According to transition-state theory on r²SCAN+rVV10, Hf(NO3)4 adsorbed on a full inhibitor layer of aniline (bound by aniline + OH* → C6H6N* + H2O; 4.2 per nm²), less one molecule per cell, on amorphous HfO2 with 6.7 OH per nm² (1.19 nm² cell) (remark: not checked against measurements; one patch of a glass that a learned potential made; with estimated vibrations) has an Arrhenius activation energy E_a,des for desorption of the intact molecule, T = 250 °C of 0.71 eV, a log₁₀ of the Arrhenius prefactor for desorption of the intact molecule, in s⁻¹, at 250 °C of 17.7, a base-10 logarithm of the rate constant for desorption of the intact molecule in s⁻¹ at 150 °C of 9.2, a base-10 logarithm of the rate constant for desorption of the intact molecule in s⁻¹ at 250 °C of 10.8 and a base-10 logarithm of the rate constant for desorption of the intact molecule in s⁻¹ at 350 °C of 11.9.
According to transition-state theory on r²SCAN+rVV10, the reaction Ru(tmm)(CO)3 → C7H5O3Ru* + H* (by C-H scission, and then H2O leaves to the gas; Ru(tmm)(CO)3 = tricarbonyl(trimethylenemethane)ruthenium) at a full inhibitor layer of (dimethylamino)trimethylsilane (bound by SiMe3(NMe2) + H* → SiC3H9* + C2H7N; 2.8 per nm²) on wurtzite CoO(0001) with 5.7 bridging OH per nm² (a model of cobalt's native oxide) (1.40 nm² cell, gas at 10 Pa) (remark: not checked against measurements; with estimated vibrations) has a −k_B d ln k_des/d(1/T) of the gaseous product at 250 °C of 1.11 eV, a lg(A/s⁻¹), desorption of the gaseous product, T = 250 °C of 16.8 and a log10 of the desorption rate constant of the gaseous product in s⁻¹ at 250 °C of 6.0.
At the transition-state theory on rev-vdW-DF2//r²SCAN+rVV10 level, the reaction MoCl5 → MoCl4* + Cl* at a full inhibitor layer of octylphosphonic acid (bound by OctPO3H2 → PC8H18O3* + ½ H2; 5.0 per nm²), less one molecule per cell, on clean TiN (100) facet (1.78 nm² supercell, gas pressure 10 Pa) (remark: not checked against measurements; a product has no bond to the surface, and might desorb; an unconfirmed saddle; each molecule is taken to wait as the bound ion; the adsorbed precursor is ionized, so this holds only at about one per cell; the product can fall back, so it assumes a further step that takes 1 s; with estimated vibrations) shows a log10 of the net rate per site in s⁻¹ at 250 °C, for this reaction in the absence of competing ones of -2.4, a log10 of the net rate per site in s⁻¹ at 400 °C, for this reaction in the absence of competing ones of -5.2 and a log10 of the net rate per site in s⁻¹ at 550 °C, for this reaction in the absence of competing ones of -6.9.
At the transition-state theory on r²SCAN+rVV10 (no better than guessing on published processes) level, the initial uptake of methoxo(methyl)bis(methylcyclopentadienyl)hafnium with no inhibitor on clean Cu(111) versus clean amorphous HfO2 (precursor pressure of 10 Pa) (remark: this method missed its lab check on sticking probabilities; first steps on ideal surfaces, not a film's selectivity; one patch of a glass that a learned potential made; the limits are for a further step that takes 1 s or no time; this approach missed its lab check on selectivity; uptake on Cu(111) may be too high; uptake on bare HfO2 may be too high) shows a lower limit of the decadic logarithm of the Cu(111)/clean HfO2 uptake rate ratio at 150 °C of -5.3, a lower limit of the decadic logarithm of the Cu(111)/clean HfO2 uptake rate ratio at 250 °C of -5.9, a lower limit of the decadic logarithm of the Cu(111)/clean HfO2 uptake rate ratio at 350 °C of -6.1, an upper limit of log10 of the precursor uptake rate on Cu(111) divided by that on the bare HfO2 surface at 150 °C of -0.1, an upper limit of log10 of the precursor uptake rate on Cu(111) divided by that on the bare HfO2 surface at 250 °C of -0.9 and an upper limit of log10 of the precursor uptake rate on Cu(111) divided by that on the bare HfO2 surface at 350 °C of -1.9.
According to transition-state theory on rev-vdW-DF2//r²SCAN+rVV10, the reaction N-H* + HfCp(NMe2)3 → N-Hf(C5H5)(NMe2)2* + HNMe2 (HfCp(NMe2)3 = (cyclopentadienyl)tris(dimethylamido)hafnium) on (0001)-oriented β-Si3N4 surface exposing 6.0 Si-H sites/nm² and 6.0 NH sites/nm² (1.50 nm² supercell, gas pressure 10 Pa) (remark: this method missed its lab check on sticking probabilities) has a log10 of the net rate per site in s⁻¹ at 150 °C, for this reaction in the absence of competing ones of -18.6, a log10 of the net rate per site in s⁻¹ at 250 °C, for this reaction in the absence of competing ones of -16.1, a log10 of the net rate per site in s⁻¹ at 350 °C, for this reaction in the absence of competing ones of -14.4 and a log10 of the net rate per site in s⁻¹ at 450 °C, for this reaction in the absence of competing ones of -13.2.
At the transition-state theory on optB88-vdW//r²SCAN+rVV10 (no better than guessing on published processes) level, the initial uptake of tetrakis(ethylmethylamido)hafnium with no inhibitor on pristine Co(0001) compared to a-SiO2 with a surface OH density of 4.1 per nm² (precursor pressure of 10 Pa) (remark: r2SCAN+rVV10 missed its lab check on sticking probabilities; first steps on ideal surfaces, not a film's selectivity; one patch of a glass that a learned potential made; the slab has a lower form; this approach missed its lab check on selectivity; uptake on Co(0001) may be too high; uptake on SiO2 may be too high) shows a log10 of the uptake selectivity for Co(0001) over SiO2 (ratio of rates) at 150 °C of 0.0, a log10 of the uptake selectivity for Co(0001) over SiO2 (ratio of rates) at 250 °C of 0.0 and a log10 of the uptake selectivity for Co(0001) over SiO2 (ratio of rates) at 350 °C of 0.0.
At the transition-state theory on r²SCAN+rVV10 level, the reaction C6H9* + H2 → hexyne + H* at a full inhibitor layer of 3-hexyne (bound by hexyne → C6H9* + ½ H2; 3.4 per nm²) on bare Co(0001) surface (1.47 nm² supercell, gas pressure 10 Pa) (remark: this method missed its lab check on layers' densities and losses; a higher saddle may lie on the way; a lower path may exist; the loss may only thin the layer) shows a log10 of the net rate per site in s⁻¹ at 150 °C, for this reaction in the absence of competing ones of -2.7, a log10 of the net rate per site in s⁻¹ at 250 °C, for this reaction in the absence of competing ones of -0.4, a log10 of the net rate per site in s⁻¹ at 350 °C, for this reaction in the absence of competing ones of 1.1 and a log10 of the net rate per site in s⁻¹ at 450 °C, for this reaction in the absence of competing ones of 2.2.
According to r²SCAN+rVV10, the reaction N-H* + Ru(EtCp)2 → N-Ru(EtCp)* + EtCpH (Ru(EtCp)2 = bis(ethylcyclopentadienyl)ruthenium) at a full inhibitor layer of (dimethylamino)trimethylsilane (bound by SiMe3(NMe2) + H* → SiC3H9* + C2H7N; 2.5 per nm²), less one molecule per cell, on a-Si2N2O with mixed termination (1.7 NH2 + 3.4 OH + 3.4 NH per nm²) (1.18 nm² supercell) (remark: not checked against measurements; its edge-sharing tetrahedra may be unusually reactive; one patch of a glass that a learned potential made; the slab has a lower form) has an apparent activation energy relative to the separated reactants of 2.09 eV, a barrier height measured from the adsorbed state of 2.86 eV, an inhibitor-induced shift in transition-state energy (inhibited minus uninhibited surface, each at its best site) of 0.82 eV, a reaction energy from the separated reactants to the adsorbed products of 1.66 eV and an E(separated products) − E(separated reactants) of 2.51 eV.
According to transition-state theory on rev-vdW-DF2//r²SCAN+rVV10, the reaction MoF6 → MoF5* + F* at a full inhibitor layer of butanal (bound by butanal → C4H7O* + ½ H2; 4.0 per nm²), less one molecule per cell, on bare W(110) surface (1.48 nm² supercell, gas pressure 10 Pa) (remark: not checked against measurements; with estimated vibrations) has an activation energy of the reaction from the adsorbed state, from the local Arrhenius slope at 400 °C of 0.07 eV, a log10 of the first-order rate constant for reaction of the adsorbed species, in s⁻¹, at 400 °C of 12.7, a decadic logarithm of the reverse reaction rate constant, k in s⁻¹, at 400 °C of 12.0 and a log10(r_fwd / s⁻¹) per site at 400 °C, reverse reaction neglected of 4.1.
According to transition-state theory on ωB97M-V//r²SCAN+rVV10, (cyclopentadienyl)tris(dimethylamido)hafnium adsorbed on Si(110), with one H on each top Si atom (1.25 nm² cell, gas at 10 Pa) (remark: not checked against measurements) has a log10 of the equilibrium site occupancy (fraction of sites) by the intact molecule at 250 °C, neglecting reactions of -8.8.
According to optB88-vdW//r²SCAN+rVV10, the reaction Mo(CO)6 → Mo(CO)5* + CO at a full inhibitor layer of octylphosphonic acid (bound by OctPO3H2 → OctPO3H2*; 4.5 per nm²), less one molecule per cell, on a-Al2O3 with a surface OH coverage of 7.2 per nm² (1.11 nm² supercell) (remark: not checked against measurements; a higher saddle may lie on the way; an unconfirmed saddle; one patch of a glass that a learned potential made; the reference layer relaxed to a lower form; the slab has a lower form) has an apparent activation energy relative to the separated reactants of 1.56 eV and a barrier height measured from the adsorbed state of 2.40 eV.
According to transition-state theory on ωB97M-V//r²SCAN+rVV10, the reaction Mo(CO)6 → MoC6O6(NH2)* (in which the surface's Si-N bond parts, with what it took from the surface in brackets) on NH2-terminated α-cristobalite SiO2(101) (4.9 NH2/nm²) (1.63 nm² supercell, gas pressure 10 Pa) (remark: r2SCAN+rVV10 missed its lab check on sticking probabilities; the product can fall back, so it assumes a further step that takes 1 s; the slab has a lower form; the surface is metastable, as it has a lower form; with estimated vibrations) has a log10 of the net rate per site in s⁻¹ at 150 °C, for this reaction in the absence of competing ones of -15.6, a log10 of the net rate per site in s⁻¹ at 250 °C, for this reaction in the absence of competing ones of -12.6, a log10 of the net rate per site in s⁻¹ at 350 °C, for this reaction in the absence of competing ones of -11.7 and a log10 of the net rate per site in s⁻¹ at 450 °C, for this reaction in the absence of competing ones of -11.9.
At the r²SCAN+rVV10 level, the reaction MoCl5 → MoCl4* + Cl* on bare Cu(110) surface (1.08 nm² supercell) (remark: the saddle may be that of another motion) shows a q_Bader of the reacting Mo atom at the transition state of 1.36 e and a q_Bader of the reacting Cl atom at the transition state of -0.55 e.
At the rev-vdW-DF2//r²SCAN+rVV10 level, the reaction O-H* + Ru(tmm)(CO)3 → O-Ru(CO)3(tmm·H)* (Ru(tmm)(CO)3 = tricarbonyl(trimethylenemethane)ruthenium) at a full inhibitor layer of aniline (bound by aniline + OH* → C6H6N* + H2O; 2.7 per nm²) on amorphous MoO3 surface bearing 4.1 OH groups per square nanometer, a model of the native oxide on Mo metal (1.46 nm² supercell) (remark: not checked against measurements; a surface atom is drawn up, over an unknown barrier; from a constrained structure, not a true saddle; one patch of a glass that a learned potential made) shows an apparent activation energy relative to the separated reactants of 0.70 eV, a barrier height measured from the adsorbed state of 1.40 eV and an inhibitor-induced shift in transition-state energy (inhibited minus uninhibited surface, each at its best site) of 0.52 eV.
According to transition-state theory on optB88-vdW//r²SCAN+rVV10, the reaction Mo(CO)6 → Mo(CO)5* + CO on GaN(0001), with OH on three in four of the top Ga atoms and H2O on the rest (1.05 nm² cell, gas at 10 Pa) (remark: r2SCAN+rVV10 missed its lab check on sticking probabilities; the polar slab has an unscreened field; the slab has a lower form) has an activation energy of the reaction from the adsorbed state, from the local Arrhenius slope at 250 °C of 1.34 eV, a log10 of the first-order rate constant for reaction of the adsorbed species, in s⁻¹, at 250 °C of -0.2, a decadic logarithm of the reverse reaction rate constant, k in s⁻¹, at 250 °C of 5.7 and a log10 of the reaction probability at 250 °C of -12.9.
At the HSE06-D3(BJ)//r²SCAN+rVV10 level, the reaction O-H* + Ru(dmbd)(CO)3 → O-Ru(CO)3(dmbd·H)* (Ru(dmbd)(CO)3 = tricarbonyl(2,3-dimethylbutadiene)ruthenium) on rutile SnO2(110) terminated by 4.7 terminal and 4.7 bridging OH groups per nm² (1.29 nm² supercell) (remark: not checked against measurements; other bonds change too; sensitive to the slab's thickness) shows a reaction energy from the separated reactants to the adsorbed products of -0.33 eV.
At the rev-vdW-DF2//r²SCAN+rVV10 level, tetrakis(dimethylamido)hafnium adsorbed on a full inhibitor layer of acetic acid (bound by AcOH → C2H3O2* + ½ H2; 7.2 per nm²) on bare Pt(111) (1.67 nm² cell) (remark: not checked against measurements) shows a non-dissociative adsorption energy (negative if bound) of -0.46 eV.
At the transition-state theory on HSE06-D3(BJ)//r²SCAN+rVV10 level, MoO2Cl2 adsorbed on a full inhibitor layer of butanethiol (bound by BuSH + OH* → C4H9S* + H2O; 5.8 per nm²), less one molecule per cell, on (0001)-oriented hexagonal La2O3 with a hydroxyl-terminated surface carrying 10.0 OH sites per nm² (1.20 nm² supercell, gas pressure 10 Pa) (remark: not checked against measurements; the slab has a lower form; the surface has many forms, and lower ones may exist; with estimated vibrations) shows a log10 of the equilibrium site occupancy (fraction of sites) by the intact molecule at 400 °C, neglecting reactions of -8.5.
According to transition-state theory on r²SCAN+rVV10, the reaction MoO2Cl2 → MoOCl2(H)* + O* (in which the surface's Si-Ge bond parts, with what it took from the surface in brackets, with further changes of bonds) on Si0.5Ge0.5(100) with OH on the Si end and H on the Ge end of each dimer, placed on alternate sides of the row (1.22 nm² supercell, gas pressure 10 Pa) (remark: this method missed its lab check on sticking probabilities; a lower, reacted state exists; one random arrangement of the alloy; other bonds change too; the product can fall back, so it assumes a further step that takes 1 s; with estimated vibrations) has a log10 of the net rate per site in s⁻¹ at 150 °C, for this reaction in the absence of competing ones of -2.6, a log10 of the net rate per site in s⁻¹ at 250 °C, for this reaction in the absence of competing ones of -2.4, a log10 of the net rate per site in s⁻¹ at 350 °C, for this reaction in the absence of competing ones of -2.3 and a log10 of the net rate per site in s⁻¹ at 450 °C, for this reaction in the absence of competing ones of -3.4.
At the transition-state theory on r²SCAN+rVV10 (no better than guessing on published processes) level, the initial uptake of tricarbonyl(trimethylenemethane)ruthenium with no inhibitor on pristine Rh(111) compared to a-SiO2 with a surface OH density of 4.1 per nm² (precursor pressure of 10 Pa) (remark: this method missed its lab check on sticking probabilities; first steps on ideal surfaces, not a film's selectivity; one patch of a glass that a learned potential made; the reference surface relaxed to a lower form; the slab has a lower form; this approach missed its lab check on selectivity; uptake on Rh(111) may be too high) shows a log10 of the uptake selectivity for Rh(111) over SiO2 (ratio of rates) at 150 °C of 7.6.
According to HSE06-D3(BJ)//r²SCAN+rVV10, bis(ethylcyclopentadienyl)ruthenium adsorbed on a full inhibitor layer of (dimethylamino)trimethylsilane (bound by SiMe3(NMe2) + H* → SiC3H9* + C2H7N; 2.8 per nm²) on hydroxylated (0001) surface of wurtzite ZnO with 5.6 bridging OH groups per nm² (1.44 nm² supercell) (remark: not checked against measurements; the polar slab has an unscreened field) has a non-dissociative adsorption energy (negative if bound) of -0.55 eV.
At the optB88-vdW//r²SCAN+rVV10 level, the reaction RuO4 → RuO3* + O* at a full inhibitor layer of diethyl sulfide (bound by Et2S → C2H5S* + C2H5*; 2.5 per nm²), less one molecule per cell, on bare Ru(0001) surface (1.57 nm² supercell) (remark: not checked against measurements; the inhibitors move aside, over an unknown barrier) shows a reaction energy from the separated reactants to the adsorbed products of -4.41 eV.
According to r²SCAN+rVV10, tricarbonyl(2,3-dimethylbutadiene)ruthenium adsorbed on SiC (4H polytype, (0001) surface, one H bound to each top Si) (0.98 nm² supercell) (remark: on the hexagonally stacked one of this polytype's two terraces) has a supercell dipole moment change due to adsorption, positive when the positive end points to the vacuum of -0.03 e Å, an adsorption-energy ZPE correction of 0.01 eV and an entropy change on adsorption (harmonic approximation, 250 °C, 1 bar) of -184 J/(mol K).
According to r²SCAN+rVV10, the reaction O-H* + hexyne → O-(hexyne·H)* (with one of the surface's O pulled off it and onto the C; hexyne = 3-hexyne) on Cu native-oxide surrogate, Cu2O(100) with 5.6 bridging OH per square nanometer (1.43 nm² supercell) has a TS imaginary frequency (lower bound) of 105 cm-1 and a ZPE correction to the transition-state energy, relative to the separated reactants of -0.03 eV.
According to transition-state theory on optB88-vdW//r²SCAN+rVV10, MoCl5 adsorbed on distorted cubic TaN(100), bare (1.54 nm² supercell, gas pressure 10 Pa) (remark: not checked against measurements; a structure isn't fully relaxed; includes a rearrangement of the surface; its electronic state is in doubt; the ideal slab's distortion is peculiar to this cell) has a log10 of the equilibrium site occupancy (fraction of sites) by the intact molecule at 250 °C, neglecting reactions of 0.0.
According to transition-state theory on r²SCAN+rVV10, the reaction CH3S* → CH3* + S* at a full inhibitor layer of methanethiol (bound by MeSH → CH3S* + ½ H2; 7.8 per nm²) on bare Mo(110) (1.54 nm² cell) (remark: this method missed its lab check on layers' densities and losses; the product can fall back, so it assumes a further step that takes 1 s; the products may lie far above their lowest places; with estimated vibrations) has a log10 of the net rate per site in s⁻¹ at 150 °C, for this reaction in the absence of competing ones of 2.4, a log10 of the net rate per site in s⁻¹ at 250 °C, for this reaction in the absence of competing ones of 1.9 and a log10 of the net rate per site in s⁻¹ at 350 °C, for this reaction in the absence of competing ones of 1.5.
According to optB88-vdW//r²SCAN+rVV10, HfCl4 adsorbed on a full inhibitor layer of butanethiol (bound by BuSH + OH* → C4H9S* + H2O; 3.8 per nm²), less one molecule per cell, on disordered RuO2 on Ru(0001) with an OH density of 3.8 nm⁻² (ruthenium native-oxide model) (1.57 nm² supercell) (remark: not checked against measurements; includes a rearrangement of the surface; its electronic state is in doubt; one patch of a glass that a learned potential made; the reference layer relaxed to a lower form) has a non-dissociative adsorption energy (negative if bound) of -1.58 eV.